Simulation summary

* Sc4AsS3 (100) surface (space group I4/mmm, tetragonal), Sc4AsS3 termination above Sc4AsS3: r²SCAN tensile surface stress averaged over directions 1.8 N/m